Computed values

According to HSE12, Mg₆PSe₅ (Cm) (close pair) (remark: doubtful: it includes the strain energy of another functional's geometry) has a pair interaction energy E_int (negative values indicate attraction) of -2.098 eV.
At the r²SCAN level, Rh₈Al₇Sb (I4/mmm) (close pair) (remark: doubtful) shows a pair interaction energy E_int (negative values indicate attraction) of -0.329 eV.
According to r²SCAN+SOC, Ge₇SbSi₁₆ (Pm) (middle pair) (remark: doubtful: it includes the strain energy of another functional's geometry) has a pair interaction energy E_int (negative values indicate attraction) of 0.150 eV.
At the PET-OMAD-S (machine-learned potential) level, Ca₂Rh₂In₇Sn (Pmm2) (middle pair) (remark: doubtful: the cell, or its vacuum, may be too small for this result) shows a pair interaction energy E_int (negative values indicate attraction) of 0.015 eV.